Crystal; System; Functional; Mo-O bond distance [Å]; min. Mo-Mo bond distance [Å]; Maximum Mo–Mo bond length [Å]; Bond length between surface Mo and adsorbate C [Å]
Mo(110), with half a layer of O in threefold hollows (2×1); "surface Mo atom (bonded to O and 10 Mo, and to C of the adsorbate; 1.1 Å below the adsorbate-free surface's top heavy atom) beside intact adsorbed benzaldehyde, coverage 0.89 per nm²"; r2SCAN+rVV10; 2.14; 2.62; 3.22; 2.25